Computed values

With r2SCAN+rVV10, we obtain for the reaction [C5H13O2Si]* + Ru(tmm)(CO)3 → [C5H13O2Si]Ru(tmm)(CO)2* + CO (Ru(tmm)(CO)3 = tricarbonyl(trimethylenemethane)ruthenium) at a full inhibitor layer of trimethoxy(propyl)silane (bound by Si(nPr)(OMe)3 + H* → SiC5H13O2* + CH4O; 2.8 per nm²), less one molecule per cell, on non-crystalline SiO2 with 4.1 surface OH groups per square nanometer (A = 1.45 nm² per cell) (remark: an unconfirmed saddle; one patch of a glass that a learned potential made; the slab has a lower form) a net Bader charge of the reacting O atom at the TS of -1.42 e, a net Bader charge of the reacting Ru atom at the TS of 0.88 e and a net Bader charge of the reacting C atom at the TS of 1.14 e.